Calculated properties

## tetragonal lead bismuth niobate
r²SCAN results
remark: has imaginary modes
most imaginary phonon frequency: -122 cm-1
highest phonon frequency: 925 cm-1

## ScSnF7 (P21)
HSE results
electronic permittivity: 2.24
refractive index: 1.50
birefringence: 0.018
reflectance below the gap: 0.040
electronic polarisability: 8.29 Å³ per formula unit

## high-pressure orthorhombic iron tetraphosphide
r²SCAN results
static dielectric constant: 22.7

## Mg2HfZrN4 (P2/m), at 600 K
r²SCAN results
frequency below which heat is carried in 100 nm grains (50%): 130 cm-1
frequency below which heat is carried in 100 nm grains (90%): 418 cm-1